InGa3N2As2 (R3m) was studied in PET-MAD-S 1.6 (machine-learned potential), where its bulk elastic modulus equals 87 GPa.
Within DFT-PBEsol, Si_{Ga}⁰ (4-fold site) in hexagonal Ba5Ga5Si (P-6m2) (33-site supercell) is found to have a D(E) averaged from about 0.4 eV below to about 0.4 eV above EF of 0.421 states/eV per atom.
Within DFT-r2SCAN, Zn_{Cd} in orthorhombic CdO3Sr2 (Imm2) (1 out of 5) (remark: doubtful: it includes the strain energy of another functional's geometry) is found to have an energy of substitution of -0.2 eV.
A (0 1 0)-oriented surface of monoclinic K2PbSeTe (P2_1/m) (11.3-Å-thick slab) was studied in PBEsol+D3, where its ionization energy equals 4.0 eV.
A (0 1 0)-oriented surface of monoclinic CdSeTeZn (Cc) (4.3-Å-thick slab) was studied in optB88-vdW, where its EA equals 3.4 eV.
Within sX-LDA, the (11-20) surface of NaCd4P3 (R-3m) (8.6 Å film) is found to have a calculated minimum direct energy gap of 0.672 eV.
tetragonal CaCu2NaS4Y (P-42m) was studied in DFT-PBEsol, where its me* equals 0.33 mₑ.
Within DFT-PBEsol, a (10-10)-oriented surface of hexagonal Cu3Ge2Sc3Si (P-62m) (16.7-Å-thick slab) is found to have a D(E) averaged from about 0.2 eV below to about 0.2 eV above EF of 0.307 states/eV per atom.